| Crystal | Symmetry | Method | WF [eV] |
|---|---|---|---|
| (101̄2) Sc₃GeN₂ surface | #194 | DFT (r2SCAN) | 3.15 |